crystal; symmetry; case; theory; electron affinity [eV]
YSeF (yttrium selenide fluoride); P6₃/mmc; (101̄0) slab, d_slab = 7.0 Å; HSE06; 3.79
BaMgF₄ (barium magnesium tetrafluoride); Cmc2₁; (010) slab, d_slab = 14.6 Å; PBEsol; 1.37
tin silicide (SnSi₃); Pmmn; (100) slab, 10.1 Å thick hydrogen-passivated film; r2SCAN; 3.47
ZnCa₂NAs(010) surface; P2₁/m; d_slab = 3.8 Å; HSE06; 1.95
SbS₂; C2/m; freestanding sheet, 4L; HSE06+D3; 3.42
AgSr₂O₂Br(112̄0) surface; R3̄m; d_slab = 8.0 Å; r2SCAN+D3(BJ); 1.43
Ga₃InSe₃S; -; freestanding sheet; PBEsol+D3(BJ); 4.20
ZnCd₄S₄Te(112̄0) surface; R3m; d_slab = 8.3 Å; HISS+SOC; 3.74